Simulation summary

Al2In2PAs3 (Cm); r2SCAN meta-GGA; average volume per atom 24.8 A^3/atom
lithium scandium tin oxide (LiScSn2O6) (R3), -1.2% uniaxial strain parallel to [0001]; PET-OMat-S (machine-learned potential); frequency of the lowest Γ-point optical mode (negative values denote imaginary frequencies) 153.2 1/cm
In3Al5P6Bi2 (R3m); HSE06 hybrid DFT; computed VBM–CBM gap 0.00 eV
strontium gallium oxide (Sr3Ga2O6) (I4/mmm); DFT (PBEsol); elastic tensor component C13 63.95 GPa; elastic tensor component C33 214.9 GPa; elastic tensor component C44 58.78 GPa; ν_VRH 0.297
tungsten molybdenum tin germanide (W3Mo3SnGe) (R3); DFT (PBEsol); frequency of the lowest Γ-point optical mode (negative values denote imaginary frequencies) 101.8 1/cm; phonon-limited in-plane resistivity ρ_ab at 300 K 17.84 μΩ·cm; ρ_c (phonon-limited, 300 K) 17.81 μΩ·cm; e-ph coupling constant 0.433; electronic mean free path at T = 300 K 6.206 nm
ScHBrI (R3m); vdW-DF2; average volume per atom 23.7 A^3/atom
Li2Rb2TeSe (Imma), +1% uniaxial strain parallel to [001]; DD-r²SCANH+SOC; computed direct gap E_g,dir 3.885 eV
Hg2MgSSe2 (Immm), at the lattice parameters of MgCd2SSe2; DFT (PBEsol); D(E) averaged from about 0.2 eV below to about 0.2 eV above E_F 0.317 states/eV per atom